First-principles data

At the a collision-limit estimate on r²SCAN-D4//PBE0-D3(BJ) level, the gas-phase reaction Zr(OMe)4(PMe3) → Zr(OMe)4 + PMe3 (remark: not checked against measurements) shows an upper limit of log10 k∞ (k∞ in s⁻¹) at 200 °C of 12.3.
According to r²SCAN-D4//ωB97X-D3(BJ), gaseous OAc (name: the neutral radical of the acetato ligand) (remark: not checked against measurements) has a vertical IE of 11.15 eV, an adiabatic ionization potential with rearrangement of the cation of 8.02 eV, an electron affinity at the fixed neutral geometry of 2.19 eV and a vertical electron detachment energy of the anion of 3.32 eV.
At the BEEF-vdW on rev-vdW-DF2 geometries level, an ordered monolayer of the phosphonic acid C8H19O3P (R-PO(OH)2 → RPO3H* + H*, R = octyl, H* on a surface anion) on bare (1̄11)-oriented monoclinic HfO₂ surface (remark: this kind of calculation missed its lab check; at one density or more, a proton has passed between the heads, so the equation gives their average form; at one density or more, protons moved, so the layer isn't quite the equation's product) shows a grafting density σ with the lower energy per molecule (tested at 2.29 and 4.58) of 2.29 molecules/nm².
At the r²SCAN on r²SCAN+rVV10 geometries level, the reaction Hf-O + HCl → Hf-Cl + H-O of one molecule with one Hf-O bond in HfSiO₄ (amorphous) (at one 2.11 Å bond picked as typical, with the attacked Hf bonded to 6 O, and the leaving O to 1 Si and 2 Hf at angles of 92° and 135° to the bond) (remark: barely checked against measurements; a learned potential made the glass; probably about 0.2 eV too low, to judge by coupled cluster on molecules; the search is unsure in glasses with a metal; the attacked bond doesn't fully break) shows a ΔE‡ (relative to the separated gas molecule and glass) of 1.38 eV and an activation barrier ΔE‡ referenced to the molecule's most stable precursor state at the bond of 0.06 eV.